Formula; Space group; Method; Result
Ca4Te3I2; C2/m; r²SCAN+rVV10; "valence-band hole effective mass at an angle of 6° to a 0.84 m₀; effective hole mass parallel to b 0.86 m₀; effective hole mass along a direction tilted 6° from the normal to the a–b plane 3.3 m₀"
Rb2FrI3; P-3m1; r²SCAN+rVV10; "mh (∥ ab) 2.8 m₀; c-axis hole mass mh,c 3.2 m₀"
PuCd2NaO6; R3; r2SCAN; "mh (∥ ab) 2.3 m₀; c-axis hole mass mh,c 2.2 m₀"
C4H2N3O4Rb; P2_1/c; r²SCAN+rVV10; effective hole mass parallel to b 4.6 m₀
SrB2Se6; Cmce; r²SCAN+rVV10; "hole mass along the a-axis 0.44 m₀; c-axis hole mass mh,c 0.49 m₀; effective hole mass parallel to b 0.89 m₀"
Nd4Si3S12; R3c; r2SCAN; "mh (∥ ab) 2.8 m₀; c-axis hole mass mh,c 2.4 m₀"
Tm2S3; Pnma; r2SCAN; "c-axis hole mass mh,c 0.42 m₀; hole mass along the a-axis 0.86 m₀; effective hole mass parallel to b 1.8 m₀"
C14H18CuMo4N10O13; P-1; r²SCAN+rVV10; "hole eff. mass (13° from c) 18 m₀; hole effective mass at 17° from the normal to the ac plane 36 m₀"